Calculated properties

bare Rh(111), surface Rh atom (bonded to 9 Rh, and to O of the adsorbate; 0.1 Å above the adsorbate-free surface's top heavy atom; one of 6 alike) beside reacted O3 (split into O (on Rh) and O2 (on Rh)), coverage 1.01 per nm² by r2SCAN ΔSCF on r2SCAN+rVV10 geometries (remark: other products may be lower) -> Rh 3d5/2 core-electron binding energy (CEBE) from EF on a scale anchored to one measured line 307.08 eV, Rh 3d5/2 relative binding energy (substrate line set to zero) -0.14 eV, initial-state contribution to the Rh 3d5/2 core-level shift relative to the substrate peak -0.23 eV, final-state component of the Rh 3d5/2 CLS (referenced to the substrate line) 0.09 eV